gaseous MoCl2Br2⁻ (quartet, anion of: dibromodichloromolybdenum) was studied in B2GP-PLYP-D3(BJ)//ωB97X-D3(BJ) (remark: the doublet is spin-contaminated, so the true gap may differ much), where its electronic energy of the doublet relative to the quartet equals 0.49 eV.